According to r²SCAN, Mg1 Pt1 Zn1 (F-43m, No. 216) has a stiffness matrix element C11 of 126.9 GPa and a stiffness matrix element C12 of 78.16 GPa.
According to GGA-PBEsol, Ag3 Cu3 Sb2 Sn2 (Pm, No. 6) has a cell volume per atom of 18.9 Å³/atom.
According to r2SCAN+rVV10, Ge on the Sb site in Br1 F3 Rb1 Sb1 (P-1, No. 2) (1 out of 6) has a calculated widest band gap in the vicinity of the Fermi level of 2.478 eV and a calculated gap between the highest occupied and lowest unoccupied levels of 1.121 eV.
At the HSE level, the (110) surface of Ti2MoAu (Fm-3m) (11.1 Å film) shows a workfunction of 4.55 eV.
At the HSE level, a neutral vanadium vacancy (next to 8 V) in Ru1 V3 (Fm-3m, No. 225) (32-atom supercell, Ru-rich conditions) (remark: doubtful: it includes the strain energy of another functional's geometry) shows an E_form of 2.00 eV.
At the r²SCAN level, Sc1 Zn3 Zr12 (P4/mmm, No. 123) shows a N(E) within ~0.4 eV of E_F of 1.001 states/eV per atom.
According to OFR2, Ga1 In8 Mg6 (R-3, No. 148) (remark: doubtful: it includes the strain energy of another functional's geometry) has a ΔE_f of -0.02 eV/atom.
At the GGA-PBEsol level, Ni3 Sc1 Ti2 (P4/mmm, No. 123) shows a calculated electronic band gap of 0.00 eV.